acetic acid adsorbed on bare tetragonal W2N(001), of the β-Mo2N type, non-dissociative adsorption, θ = 0.68 nm⁻² / r2SCAN+rVV10 (remark: the surface is metastable, as it has a lower form; at best metastable, as a reacted form is lower in r2SCAN+rVV10) / shortest bond from adsorbate C to surface W: 2.25 Å / shortest bond from adsorbate O to surface W: 2.00 Å / largest change in C-O bond length on adsorption: 0.219 Å / largest change in C-C bond length on adsorption: 0.010 Å / largest change in C-H bond length on adsorption: 0.007 Å
VSi2 [P6_222], off-center C on the V site / RPBE (remark: not checked against measurements; only metastable, as the same atoms are lower as a pair) / formation energy relative to that of C's most stable site (extreme Si-rich limit, where a native defect costs no energy): 0.67 eV
amorphous phase of In-Ga-Zn-O with 2:3:1 cation stoichiometry, O atom (neighbours Zn at 2.01 Å (which has 5 O), In at 2.15 Å (6 O), In at 2.22 Å (4 O), In at 2.28 Å (6 O); 3.53 Å from the defect) at an O vacancy holding one H (charge 0; as H on metal; the missing O was bonded to 1 In, 1 Ga and 1 Zn; nearest metals Ga at 1.9 Å, Zn at 2.0 Å, In at 2.1 Å, In at 3.2 Å and In at 3.2 Å) / HSE06 on r2SCAN geometries (remark: a learned potential made the glass; it may ionize in a larger cell; this form is never the stable one in HSE06) / net s spin on the atom (in its PAW sphere): 0.012 electrons / net p spin on the atom (in its PAW sphere): 0.055 electrons
RhSi [Pnma], Cr impurity, chemical potentials bounded by the elemental phases or spontaneous vacancy formation, competing compounds not considered / DFT-r2SCAN (remark: not checked against measurements) / equilibrium activation energy of diffusion as an interstitial, from its most stable site (Rh-rich): 2.94 eV / equilibrium activation energy of diffusion as an interstitial, from its most stable site (Si-rich): 4.16 eV
reaction Cu(P(CH3)3)(Cp)* → Cu(Cp)* + P(CH3)3* on Al/Cu-terminated θ-CuAl2(101) / r2SCAN+rVV10//rev-vdW-DF2 (remark: this method puts whole depositions too far uphill; a bond is so stretched that an adsorbate may be little more than its pieces) / reaction energy (each species adsorbed separately): -1.02 eV
O vacancy with added S near the amorphous SiO2/amorphous InGaZnO4 interface, z = 5.6 Å into amorphous SiO2, with z = 0 at interface 1 / HISS (remark: one site in one model; a lower state of another sort isn't counted; not checked against measurements) / passivation reaction energy (negative if exothermic) exchanging atoms with orthorhombic S8 (Fermi level at mid-gap of amorphous InGaZnO4): 1.37 eV / passivation reaction energy (negative if exothermic) from H2S, releasing H2 (Fermi level at mid-gap of amorphous InGaZnO4): 1.87 eV
Pca2₁ HfO2 with 6.25% Gd on cation sites, compensated by vacancies on 1.56% of O sites, (001) film, -3% biaxial strain, Hf30Gd2O63 SQS cell, homogeneous polarization switching with polar and spacer layers interchanged / DFT-PBEsol (remark: not checked against measurements) / switching barrier: 66.4 meV per formula unit / energy of the reversed state relative to the start, with the dopants left in place: 27.1 meV per formula unit / spontaneous polarization (half the charge switched along c): 58.2 μC/cm²
P63mc ZnO containing 2.6×10²¹ cm⁻³ of Mo_Zn substitutional defects (6.25% of Zn sites), periodic array of neutral dopants, undoped r2SCAN lattice, site symmetry m, no SOC / TASK on r2SCAN geometries (remark: the same calculation in HSE06 missed its lab check; another form is close in energy, and other methods may prefer it; the band is ill-defined, so it's taken as rigid; the Fermi level is uncertain; dopant states pin the Fermi level, so the carrier count is an estimate) / Fermi level above the valence band edge: 3.486 eV / rise of the absorption edge: 1.588 eV
HfO2 [Pca2_1], hydrogen–hydrogen complex (H_{i}–H_{i}), charge -2, C1 symmetry, local vibrational mode: the highest of 6 / RPBE at r2SCAN's lattice / harmonic wavenumber (96-site cell, one k-point): 1692 cm-1
amorphous In-Zn-O with In:Zn = 1:3, O atom (bonded to 1 In and 2 Zn; to 1 In and 3 Zn without the defect; 2.95 Å from the defect) at an O vacancy with one H 3.5 Å away (charge -1; as H on metal; the missing O was bonded to 1 In and 3 Zn; the metals nearest to the vacant site are Zn at 1.5 Å, Zn at 2.0 Å, Zn at 2.1 Å, In at 2.1 Å and In at 3.5 Å) / HSE06 on r2SCAN geometries (remark: such values missed their lab check; a learned potential made the glass; it may ionize in a larger cell; metals trap two of the electrons, and in HSE06 such forms are almost never as stable as charge +1) / quadrupole coupling C_Q of ¹⁷O: -3.14 MHz
thermal ALD of ZrAl3 on Al-terminated D023-ZrAl3(110) from ZrCpCl3, then Al(N(CH3)2)3, then H2, doses: 10 Pa for 2 s then 100 Pa for 10 s then 100 Pa for 10 s, with 5 s purges / a mean-field microkinetic model on r2SCAN+rVV10//rev-vdW-DF2 (worse than guessing on published processes) (remark: this model missed its lab check; the model has no sink for the precursor's carbon, so any that stays limits growth; saturation is unsure, as dense layers rebuild the surface; no growth of ZrAl3, with solid AlN favoured; that may be false, as this functional puts deposition too far uphill) / net Al growth per cycle (100 °C): 0.00 atoms/nm² / net Zr growth per cycle (100 °C): 0.00 atoms/nm² / net Al growth per cycle (300 °C): 0.00 atoms/nm² / net Zr growth per cycle (300 °C): 0.00 atoms/nm²
amorphous phase of In-Ga-Zn-O with 1:3:6 cation stoichiometry, Zn atom (neighbours O at 1.93, 2.01 and 2.09 Å; H at 1.63 Å; nearest metal In at 3.14 Å; 1.63 Å from the defect) at an O vacancy holding one H (charge -1; as H on metal; the missing O was bonded to 4 Zn; nearest metals Zn at 1.6 Å, Zn at 1.8 Å, Zn at 1.8 Å, Zn at 2.3 Å and Zn at 3.1 Å) / HSE06 on r2SCAN geometries (remark: such values missed their lab check; a learned potential made the glass; metals trap two of the electrons, and in HSE06 such forms are almost never as stable as charge +1) / quadrupole coupling C_Q of ⁶⁷Zn: -13.4 MHz / field-gradient asymmetry η: 0.42
α-cristobalite SiO2(101) with a single-silanol density of 4.9 nm⁻², reaction O-SiH2(NMe2)* + H2O → O-SiH2(OH)* + HNMe2 (co-reactant's ligand exchange; following O-H* + SiH2(NMe2)2 → O-SiH2(NMe2)* + HNMe2; the grafted Si is bonded to one O of the surface), simulation box cross-sectional area: 1.63 nm2 / HSE06-D3(BJ)//r2SCAN+rVV10 with a CCSD(T) cluster correction (remark: not checked against measurements) / adsorption energy before reaction (negative if bound): -0.69 eV / reaction energy (from the separated reactants to the separated products): -0.05 eV / reaction energy (from the separated reactants to the adsorbed products, before desorption): -0.73 eV / desorption energy of the gaseous product: 0.68 eV
SiHCl3/β-Si3N4(0001) (clean surface), coverage 0.67 per nm², reacted: split into SiHCl2 (on N and Si) and Cl (on Si), 1 Si-Cl bond opened / r2SCAN+rVV10 (remark: not checked against measurements; the surface is metastable, as it has a lower form; other products may be lower) / reactive adsorption energy from the gas (negative if exothermic): -3.94 eV
cleavage of the Si–Si bond in the Si cluster model Si(SiH3)(OH)2-SiH3 by HF in water, 1 M etchant, 6 more waters treated explicitly, associative channel / ωB97M-V/C-PCM//B3LYP-D4 (remark: this method missed its lab check) / Gibbs energy of the reactant complex relative to the separated reactants (25 °C): 15.9 kJ/mol / Gibbs energy of the first transition state relative to the separated reactants (Si-F forms, 25 °C): 63.6 kJ/mol / Gibbs energy of the first intermediate relative to the separated reactants (adduct, 25 °C): 52.0 kJ/mol / Gibbs energy of the second intermediate relative to the separated reactants (with the bond broken and a new group on the center, 25 °C): 53.3 kJ/mol / Gibbs energy of the product complex relative to the separated reactants (25 °C): -115.3 kJ/mol
amorphous phase of In-Ga-Zn-O with 1:1:4 cation stoichiometry, O atom (neighbours Ga at 1.94 Å (which has 4 O), Ga at 1.94 Å (4 O), Zn at 2.06 Å (4 O), In at 2.25 Å (5 O); 3.15 Å from the defect) at an O vacancy holding two H (charge 0; as two H on metals; the missing O was bonded to 2 In and 2 Zn; nearest metals In at 2.0 Å, Zn at 2.1 Å, Zn at 2.2 Å, In at 2.9 Å and Ga at 3.1 Å) / r2SCAN ΔSCF (remark: not checked against measurements; a learned potential made the glass) / core-level O 1s binding-energy shift (relative to its element's mean in the defect-free film): 0.60 eV
the reaction Al(CH3CH(CH2)CH3)3F* + RuF4* → Al(CH3CH(CH2)CH3)2F* + Ru(CH3CH(CH2)CH3)F4* on Al/Ru-terminated RuAl(110) / optB88-vdW//rev-vdW-DF2 (remark: this method puts whole depositions too far uphill) / reaction energy (each species adsorbed separately): -0.42 eV
antiferrodistortive SrTiO3, vanadium-on-titanium substitution, q = -1, S = 1, approximate C1 symmetry / DFT-HSE06 (remark: some of the distortion may be the host's own) / net spin on all the O atoms: 0.11 electrons / net spin on all the Sr atoms: 0.01 electrons / net spin on all the Ti atoms: 0.14 electrons / net spin on all the V atoms: 1.75 electrons
gas-phase dissociative electron attachment e⁻ + TeMe(NHtBu) → Te(NHtBu) + CH3⁻ / B2GP-PLYP-D3(BJ)//ωB97X-D3(BJ) (remark: not checked against measurements) / thermochemical threshold energy at 0 K: 2.11 eV
chlorine adatom on molybdenum (100) / DFT-PBEsol (remark: the same calculation in r2SCAN+rVV10 missed its lab check on barriers) / hopping diffusion barrier in the easiest direction: 0.127 eV / hopping diffusion barrier in the second easiest direction: 0.176 eV
short-circuited TaN(111)/Hf0.5Zr0.5O2(001)/TaN(111) capacitor with a polar Pca2_1 film and Ta-terminated electrodes, 8 cation planes thick, ordered alloy, rock-salt TaN strained to fit the film, abrupt single-domain model, polarization counted from cubic fluorite, with 1/2 O removed for each outermost cation at its top interface, polarized toward the top interface, planes counted from the interface that the polarization points away from / r2SCAN+rVV10 (remark: not checked against measurements; an electrode reconstructed) / mean cation Bader charge in cation plane 7: 2.64 e / mean cation Bader charge in cation plane 8: 1.88 e
cubic Y2O3, nitrogen–germanium complex (N_{O}–Ge_{Y}), defect charge -2, at the Y position coordinated by 6 oxygen atoms at 2.28 Å / DFT-r2SCAN / Bader charge of O (one atom 3.2 Å from the defect's centre): -1.43 e / Bader charge of O (one atom 3.4 Å from the defect's centre): -1.47 e / Bader charge of O (one atom 3.6 Å from the defect's centre): -1.47 e / Bader charge of Y (one atom 3.6 Å from the defect's centre): 2.20 e / Bader charge of O (mean over 2 atoms 3.7 Å from the defect's centre): -1.48 e / Bader charge of O (one atom 3.8 Å from the defect's centre): -1.47 e
isolated Pt adatom at the A-type step (square microfacet) of Ru(0001) / transition-state theory on r2SCAN+rVV10 with PBEsol's prefactor (remark: this method missed its lab check on barriers; the slab's magnetism may be an artefact) / rate per path of descending the step by a hop (25 °C): 7.8 s⁻¹ / rate per path of descending the step by a hop (100 °C): 1500 s⁻¹ / rate per path of descending the step by a hop (250 °C): 600000 s⁻¹ / rate per path of descending the step by a hop (400 °C): 1.7e+07 s⁻¹
reaction Ti(N(CH3)2)2Cl2* → Ti(CH3NCH2)(N(CH3)2)Cl2* + H* on Si-terminated C54-TiSi2(111) precovered with 7.3 CH3 per nm², slab area 1.36 × 10⁻¹⁴ cm² per cell / rev-vdW-DF2 (remark: the layer has a lower arrangement that the search missed; the surface itself rearranges; counts from the reactant's rearranged layer; may include a further rebuilding of the surface) / C-H distance in the transition state (breaking bond): 1.71 Å / magnitude of the transition state's imaginary frequency (rigid slab): 966 cm-1 / net Bader charge on the adsorbate in the transition state: -0.38 e / zero-point correction to the forward barrier: -0.18 eV